Calculated properties

With PBE0@PBE, we obtain for a 2D sheet of Hf4 Se10 Zr1 [#12] (1-layer) a computed E_g^dir of 2.856 eV.
With WC, we obtain for a neutral H interstitial in KAgRuF6 [P312] (27-atom cell) a net spin magnetization integrated over the cell of 5 Bohr magnetons and a maximum spin magnetic moment on a single atom of 1.385 Bohr magnetons.
Calculations on a neutral Ga monovacancy (V_{Ga}) (5-fold site) in Ga3 Ni1 Sr1 [#107] (25-atom supercell, referenced to the pure elements) with WC (remark: doubtful: it includes the strain energy of another functional's geometry) yield a defect formation enthalpy ΔH_f of 1.60 eV.
With DFT (r2SCAN), we obtain for Cs incorporated on the Ra sublattice (Cs_{Ra}) in As3 Ra1 [#12] (1-in-8 replacement) a substitutional energy of 1.49 eV.
Calculations on the (100) surface of Rb2CrCl4 [I4/mmm] (5.0 Å film) with hybrid DFT (HSE06) yield a maximum spin magnetic moment on a single atom of 3.597 Bohr magnetons.
Calculations on In incorporated on the vanadium sublattice (In_{V}) in B2 VRu (12.5% In doping) with TASK yield a density of states within about 0.4 eV of the Fermi energy of 0.829 states/eV per atom, a spin polarization near the Fermi level of 74.11 %, a net spin magnetization integrated over the cell of 6.607 Bohr magnetons and a maximum spin magnetic moment on a single atom of 1.624 Bohr magnetons.
Calculations on Bi incorporated on the Te sublattice (Bi_{Te}) (site 6 of 7) in Nb2 Se1 Te7 W2 [#156] (1-in-21 replacement) with rev-vdW-DF2 yield a substitutional energy of 1.34 eV.
With DFT (r2SCAN), we obtain for CaLa2O4 [Fd-3m] a computed largest gap near E_F of 4.324 eV and a computed highest occupied to lowest unoccupied eigenvalue gap of 4.324 eV.
With r²SCAN+rVV10, we obtain for Ni incorporated on the Mg sublattice (Ni_{Mg}) in magnesium metasilicate post-perovskite (1-in-10 replacement) a net spin magnetization integrated over the cell of 2 Bohr magnetons and a maximum spin magnetic moment on a single atom of 1.631 Bohr magnetons.
With AM05, we obtain for N incorporated on the O sublattice (N_{O}) (2-fold site) in lithium niobate [#6] (1-in-18 replacement) a net spin magnetization integrated over the cell of 1 Bohr magnetons and a maximum spin magnetic moment on a single atom of 0.727 Bohr magnetons.
With hybrid DFT (HSE06), we obtain for H6 Mg2 Ru1(111) [#225] (t_film = 7.6 Å) a computed bandgap of 4.44 eV.
With r²SCAN+SOC, we obtain for Pt incorporated on the Mo sublattice (Pt_{Mo}) (10-fold site) in Al4 Mo1 [#8] (1-in-6 replacement) a density of states within about 0.4 eV of the Fermi energy of 0.272 states/eV per atom.
With HISS+SOC, we obtain for a 2D sheet of O3 Pd1 Te1 [#11] (number of layers: 2) a valence band maximum below the vacuum level of 6.19 eV.
With r²SCAN+SOC, we obtain for the (110) surface of TiMoC [I41md] (4.5 Å film) a surface energy σ of 2.82 J/m2.
Calculations on a neutral La antisite on the Au site (La_{Au}) in Au1 Ba1 La1 Te3 [#63] (36-atom supercell, referenced to the pure elements) with DFT-PBEsol yield a defect formation enthalpy ΔH_f of 0.32 eV.
Calculations on a film with its surfaces parallel to the (100) planes of Co2 Ni1 W1 (t_film ≈ 9 Å, surface ∥ parent {110}_tet) with hybrid DFT (HSE06) yield a density of states within about 0.2 eV of the Fermi energy of 0.706 states/eV per atom.
Calculations on the (100) surface of IrPd2Zn5 [I4/mmm] (3.9 Å film) with r²SCAN+D3(BJ) yield a computed bandgap of 0.00 eV.
With optPBE-vdW, we obtain for Ba1 Co1 Ge2 Rh1(100) [#119] (t_film = 4.1 Å) (remark: doubtful: it includes the strain energy of another functional's geometry) a surface energy σ of 1.18 J/m2.
With rVV10, we obtain for Mo3 S10 Ti2 [#8] a density of states within about 0.4 eV of the Fermi energy of 0.354 states/eV per atom, a modulus of rigidity (Hill average) of 30.13 GPa, a Hill Young's modulus E_H of 76.25 GPa and a Poisson's ratio (Voigt–Reuss–Hill average) of 0.265.
Calculations on Bi substituting for Ge (site 2 of 3) in Ge3Sb2SeTe5 [P1] (1 in 9) with r²SCAN+rVV10 (remark: doubtful) yield a substitutional energy of -0.10 eV.
Calculations on Co2 Ni1 Pt6(010) [#69] (t_film = 5.6 Å) with DFT (r2SCAN) yield a surface energy σ of 1.68 J/m2.
With DFT (r2SCAN), we obtain for the (100) surface of LaPdGe2Si [I4mm] (11.1 Å film) a vacuum work function of 3.91 eV.
Calculations on Bi1 Cu1 F2 S1(110) [#63] (t_film = 14.7 Å) with hybrid DFT (HSE06) yield a computed bandgap of 3.38 eV.
With DFT (LDA), we obtain for Bi1 I1 Mg1 Sr1 [#166] (remark: without LO-TO splitting) an ω_max(Γ) of 246 cm⁻¹.
Calculations on La incorporated on the Y sublattice (La_{Y}) in Rh1 Sb1 Y1 [#216] (1-in-8 replacement) with DFT (r2SCAN) yield a cell length a of 6.551 Å, a mean dopant-site bond length (CN = 4) of 2.885 Å and a relative change in volume per atom of 1.372 %.
Calculations on As incorporated on the Nb sublattice (As_{Nb}) in Nb3 S4 [#176] (1-in-12 replacement) with hybrid DFT (HSE06) yield a density of states within about 0.4 eV of the Fermi energy of 0.276 states/eV per atom.
With DFT-PBEsol, we obtain for Pb1 Te2 Zn1 [#156] (remark: doubtful: the gap is so narrow that the bands may be crossed or inverted) a computed bandgap of 0.06 eV.
Calculations on Cl4 Cs2 O2 Ru1(100) [#139] (t_film = 3.6 Å) with PET-MAD-S 1.6 (machine-learned potential) yield a surface energy σ of 0.18 J/m2.
Calculations on Ni2 Pd1 Sn1 [#123] with PET-OMat-S (machine-learned potential) yield a modulus of rigidity (Hill average) of 63.31 GPa, a Hill Young's modulus E_H of 167.6 GPa, a stiffness matrix element C11 of 226.1 GPa, a stiffness matrix element C12 of 121.4 GPa, a stiffness matrix element C13 of 130.7 GPa and a stiffness matrix element C33 of 205.3 GPa.
With DFT (r2SCAN), we obtain for the (010) surface of SrCa2In2Ge [Cmcm] (5.8 Å film) a surface energy σ of 0.44 J/m2.
Calculations on S1 Se1 Te1 Zn3(100) [#44] (t_film = 10.1 Å) with DFT-PBEsol yield a surface energy σ of 0.37 J/m2.
With DFT (r2SCAN), we obtain for a film with its surfaces parallel to the (110) planes of Pt2 Rh1 Ti3 (t_film ≈ 8 Å, surface ∥ parent {110}_tet, Pd replacing the outermost Pt) (remark: doubtful) a net magnetic moment μ of 0.36 μ_B/atom.